{"compound": "A-lanthanum oxide", "system": "Zr-O pair (Zr_La–O_i), charge 0, spin 1/2, about Cs symmetry", "method": "DD-PBE0 on HSE06 geometries", "remark": "this charge is never the stable one", "net spin on all the La atoms [electrons]": -0.01, "net spin on all the O atoms [electrons]": 1.00, "net spin on all the Zr atoms [electrons]": 0.00}
{"compound": "zircon-type ZrSiO4", "system": "La-Y pair (La_Zr–Y_Zr), charge 0, spin 1, about C1 symmetry", "method": "PBEsol on HSE06 geometries", "remark": "the defect's images may have set the spin's place", "net spin on all the La atoms [electrons]": 0.02, "net spin on all the O atoms [electrons]": 2.02, "net spin on all the Si atoms [electrons]": -0.02, "net spin on all the Y atoms [electrons]": 0.00, "net spin on all the Zr atoms [electrons]": -0.02}